amorphous In-Ga oxide (In:Ga = 1:1), In atom (with a share of the trapped electrons; neighbours O at 2.12 and 2.22 Å; nearest metal Ga at 3.09 Å; 2.48 Å from the defect) at an O vacancy holding one H (charge -1; as H on metal; the missing O was bonded to 2 In and 1 Ga; nearest metals Ga at 1.9 Å, In at 2.3 Å, In at 2.5 Å, In at 3.6 Å and Ga at 3.7 Å); LAK on r2SCAN geometries (remark: such values missed their lab check, which had only other elements; a learned potential made the glass; it may ionize in a larger cell; metals trap two of the electrons, and in HSE06 such forms are almost never as stable as charge +1; the sign means little, as η is near 1); ¹¹⁵In NQCC (C_Q): 360 MHz; asymmetry parameter η of the electric field gradient tensor: 0.90
bare β-Si3N4(10-10), surface N atom (bonded to 3 Si; 2.0 Å below the adsorbate-free surface's top heavy atom; N-Si 1.74 to 1.78 Å; one of 2 alike) beside reacted InMe3 (split into CH3In (on N) and 2 × CH3 (on Si)), coverage 0.76 per nm²; r2SCAN on r2SCAN+rVV10 geometries (remark: other products may be lower); Bader atomic charge q(N) in the electronic ground state: -2.31 e; atoms-in-molecules (AIM) charge on N with the core vacancy present and its charge counted: -1.74 e
otherwise clean Si0.75Ge0.25(001)-2×1, band of the Si-H stretch of SiH bonded to Ge and two Si (one mode per cell) at the reacting site before the step H* + H* → H2(g) (at the two atoms of one dimer (Si-H and Si-H)), 2.4 nm² surface cell; rev-vdW-DF2 (remark: not checked against measurements); surface-normal component of the infrared intensity per cell: 7.5 km/mol
diamond (carbon), $\mathrm{Cu_{i}}$, q = -2, S = 1/2, no scattering by free electrons or holes; r2SCAN + T-matrix and Boltzmann transport (remark: this method missed its lab check on dopants that give free carriers; leaves out scattering by the defect's spin or reorientation); κ$_{ph}$ (T = 300 K, n$_{def}$ = 1 × 10¹⁷ cm⁻³): 2300 W m⁻¹ K⁻¹; κ$_{L}$ at 300 K with 1 × 10¹⁸ defects/cm³: 2070 W m⁻¹ K⁻¹; lattice thermal conductivity (LTC) with 1 × 10^19 defects/cm^3 at T = 300 K: 1190 W m⁻¹ K⁻¹; lattice heat conductivity for 1 × 10²⁰ defects per cubic centimetre at 300 K: 335 W m⁻¹ K⁻¹
silanol-terminated alpha-quartz SiO$_{2}$ (0001) surface, 9.7 OH nm⁻², all geminal, etch step (*O)2SiF2 + HF(g) + NH3(g) → (*O)SiF3 + *OH + NH3(g) (HF breaking the Si-O back bond, with NH3 as the proton's relay), 1.44 nm² supercell; r2SCAN+rVV10; Si-F distance of the newly formed bond in the product: 1.58 Å; O-H distance of the newly formed bond in the product: 0.97 Å
polar orthorhombic (Pca21) ZrO2 with Sc on 12.5% of the cation sites and compensating vacancies on 3.12% of the O sites, (001) film at 0% biaxial strain, one quasi-random Zr28Sc4O62 cell, uniform polarization reversal through the tetragonal structure; GGA-PBEsol (remark: not checked against measurements); polarization switching barrier: 12.3 meV per formula unit; energy offset of the reversed-polarization state from the starting state, without dopant migration: 5.8 meV per formula unit; spontaneous polarization P$_{s}$ (half the switched charge along c): 41.2 μC cm⁻²
pristine GaAs(110), surface Ga atom (bonded to 3 As, and to O of the adsorbate; 0.5 Å below the adsorbate-free surface's top heavy atom) beside intact adsorbed H2O2, at a coverage of 0.74/nm²; r2SCAN ΔSCF on r2SCAN+rVV10 geometries (remark: its lab check passed, but had no case like this; its calibration, in a metal, may not carry over; at best metastable, as a reacted form is lower); binding energy E$_{b}$ of the gallium 2p3/2 level with respect to the vacuum level of the surface without adsorbates (calibrated to one measured line): 1122.03 eV
reaction Ni(CH2CHCH2)(Cp)* → Ni(cyclo[CCHCHCHCH])(CH2CHCH2)* + H* on Ni/Si-terminated NiSi(111) precovered with 2.6 N(CH3)2 per nm², supercell area of 1.16 nm²; RPBE//rev-vdW-DF2 (remark: the layer rearranges into a higher form than its reference, and a lower one may exist; the barrier may be too high, as the path starts above the reactants' lowest state; the reactant is unbound in this method, so this means little); transition-state energy relative to the adsorbed reactant: 1.35 eV
gaseous COCl2, name: carbonyl chloride; G0W0@ωB97X-D3(BJ)//ωB97X-D3(BJ); ionization energy of occupied level 1, counted from the highest, degenerate levels grouped: 12.0 eV; ionization energy of occupied level 2, counted from the highest, degenerate levels grouped: 12.6 eV; ionization energy of occupied level 3, counted from the highest, degenerate levels grouped: 12.9 eV; ionization energy of occupied level 4, counted from the highest, degenerate levels grouped: 12.9 eV; ionization energy of occupied level 5, counted from the highest, degenerate levels grouped: 13.6 eV; ionization energy of occupied level 6, counted from the highest, degenerate levels grouped: 16.6 eV
dissociation of adsorbed CH$_{3}$CH$_{2}$OH into adsorbed CH$_{3}$CH$_{2}$O and H on F-precovered Rh(111) (9.9 F atoms per nm²), supercell area of 1.01 nm²; r2SCAN+rVV10//rev-vdW-DF2 (remark: not checked against measurements; the slab's lower magnetic state isn't used); ΔE$_{r}$ (each adsorbed species calculated separately): 0.76 eV
alpha-alumina, $\mathrm{V_{O}}$–$\mathrm{La_{Al}}$ pair, net spin moment: 1 μB for charge +1, 0 μB for charge 0; HISS (remark: such values missed their lab check); photoluminescence linewidth at 0 K for recombination of a conduction-band electron with the defect in charge state +1: 0.71 eV; PL FWHM (0 K, hole capture, initial charge 0): 0.73 eV
Si(110), with one H on each top Si atom, etch step (*Si)(*SiH)2SiF + F(g) → (*SiH)2SiF2 + *Si• (F• breaking the Si-Si back bond), 1.25 nm² cell; r2SCAN+rVV10; product Si-F bond length (new bond): 1.60 Å
a-In–Ga–Zn–O with cation ratio In:Ga:Zn = 3:1:1, O atom (bonded to 2 In and 1 Zn at 1.88 to 2.08 Å), pristine structure from quench run 5; r²SCAN (remark: such values missed their lab check; a learned potential made the glass); oxygen-17 quadrupolar coupling C_Q: 5.35 MHz; asymmetry parameter η of the electric field gradient tensor: 0.49
h-boron nitride, $\mathrm{Cu_{i}}$, using elemental reference phases for the atomic chemical potentials; rev-vdW-DF2 with HSE06 band edges (remark: a lower state may be missing; not checked against measurements); midgap formation energy: 3.23 eV; stable charge state q at midgap E$_{F}$: 1 e
HCl-dosed clean amorphous InGaZnO$_{4}$, 7.7 HCl/nm², recoil ejection of GaCl from the surface, kick along the outward normal to the group GaCl as a whole with ligands that it shared with its neighbours, which has 3 Ga-O, 1 Ga-Cl and 1 Cl-Zn bonds to the surface and whose Ga lies 4.11 Å below the highest atom, 1.16 nm² cell at 0 K, one trajectory after a recoil of 12.54 eV, the departing fragment being the kicked atoms with any ligands that hung on them, less any that have broken away; r2SCAN molecular dynamics (remark: may be off, as the trajectory didn't conserve energy well; a learned potential made the glass); perpendicular kinetic energy of the ejecting fragment, t = 380.26 fs: 0.24 eV; perpendicular kinetic energy of the ejecting fragment, t = 441.58 fs: 0.45 eV
adsorbate-free Cu(110) surface, ordered monolayer of the phosphonic acid C8H19O3P (R-PO(OH)2 → RPO3H* + ½ H2, R = octyl); BEEF-vdW on rev-vdW-DF2 geometries (remark: not checked against measurements; a thicker slab binds a little more weakly; a small difference, which magnifies errors); reaction energy per additional molecule as coverage goes from 3.19 to 3.72 nm⁻² (negative if favourable): -2.5 eV; reaction energy per additional molecule as coverage goes from 3.72 to 4.46 nm⁻² (negative if favourable): -1.8 eV
wurtzite AlN [P63mc], Si on Al's site next to Ti on Al's site, charge 0, C1 symmetry; PBEsol at r2SCAN's lattice; mean separation of the defect's silicon atom from 3 neighbouring nitrogen atoms: 1.763 Å
3C-silicon carbide, $\mathrm{Cu_{Si}}$, neutral defect with 3 unpaired electrons; HSE06 (partly with r2SCAN force constants) + T-matrix (remark: not checked against measurements; leaves out scattering by the defect's spin or reorientation; from a small supercell, whose images affect the defect strongly); lowest resonance frequency in phonon scattering from the phase shifts, including broad resonances: 5.2 THz
aqueous oxidation of the Ge-Ge bond of Ge(OGeH3)2(GeH3)-GeH3 (a cluster model of germanium under its native oxide) by peracetic acid, multistep oxidation in 1 M etchant with 3 extra explicit solvent waters; LC-ωPBE-D3(BJ)/SMD//B3LYP-D4 (remark: this method missed its lab check; ωB97M-V's barriers for Ge and SiGe are far above those from measured etch rates); ΔG‡ at 25 °C (maximum rise in G from the reactants or any prior minimum): 121.9 kJ/mol; log10 of the pseudo-first-order Eyring rate constant per bond in s⁻¹ at 25 °C and 1 mol/L etchant: -8.6
interstitial H near the interface of SiO2 on relaxed Si0.5Ge0.5(001), 0.3 Å into the Si0.5Ge0.5 from interface 1, bonded to 2 Si at charge +1, bonded to 1 Si at charge -1; TASK (remark: one site in one model; the same calculation in HSE06 missed its lab check); (+1/-1) charge transition level above the VBM of Si$_{0.5}$Ge$_{0.5}$: 0.37 eV
zinc-blende InP [F-43m], As on In's site, charge +1, spin 1/2, about Td symmetry; HSE; total arsenic spin population: 0.05 electrons; total indium spin population: 0.10 electrons; total phosphorus spin population: 0.85 electrons
AlCl3(a) → AlCl2(a) + Cl(a) on Al-terminated RuAl(100) predosed to a coverage of 22.3 Ru atoms/nm², periodic surface cell of 1.07 square nanometres; rev-vdW-DF2 (remark: the layer has a lower arrangement that the search missed; the barrier may be too high, as the path starts above the reactants' lowest state; the program warned about an electronic state; the layer is metastable); r(Al···Cl) of the scissile bond in the transition structure: 2.88 Å; modulus of the imaginary harmonic frequency of the transition structure on a rigid slab: 77 cm-1; net QTAIM charge on the adsorbate in the transition state: 0.11 e; ZPE difference between transition state and initial state: -0.01 eV
Si atom on the Ga site of a Ga dangling bond backed by three N, near the interface of SiO$_{2}$ on the polar faces of Al$_{0.25}$Ga$_{0.75}$N, cation-polar (0001) Al$_{0.25}$Ga$_{0.75}$N/SiO$_{2}$ interface #1, site 0.5 Å into Al$_{0.25}$Ga$_{0.75}$N; HSE (remark: one site in one model; this method missed its lab check); isotropic Si-29 hyperfine coupling constant of the atom with the largest spin density, charge state +1: -949.0 MHz
tetragonal (P42/nmc) ZrO$_{2}$ with N on 1.56% and H on 1.56% of the anion sites, unstrained Zr$_{32}$O$_{62}$NH supercell; HSE (remark: not checked against measurements); calculated E$_{g}$ (counting any defect levels): 5.12 eV